Calculated properties

* RaSr2PdO5 in Immm: PET-MAD-S 1.6 (machine-learned potential) G_H 47.90 GPa, VRH-averaged elastic modulus E 123.3 GPa, ν (Hill average) 0.287, longitudinal sound velocity v_l (polycrystalline) 4.806 km s⁻¹, aggregate shear-wave velocity V_S 2.626 km s⁻¹, θ_D^el 348.8 K
* Mg2CdZn2Se5 in I-4m2: PET-OMat-S (machine-learned potential) G_H 19.14 GPa, VRH-averaged elastic modulus E 50.69 GPa, elastic constant C11 79.50 GPa, elastic constant C12 24.04 GPa, elastic constant C13 40.06 GPa, elastic constant C33 65.68 GPa
* RbHg4Bi3 in P4/mmm: SevenNet-l3i5 (machine-learned potential) G_H 4.97 GPa, VRH-averaged elastic modulus E 14.06 GPa, elastic constant C11 37.05 GPa, elastic constant C12 25.00 GPa, elastic constant C13 23.88 GPa, elastic constant C33 31.08 GPa
* Fe9Co2Pd in P4/mmm: DFT (PBEsol) G_H 88.76 GPa, VRH-averaged elastic modulus E 232.5 GPa, elastic constant C11 330.9 GPa, elastic constant C12 90.70 GPa, elastic constant C13 179.4 GPa, elastic constant C33 279.7 GPa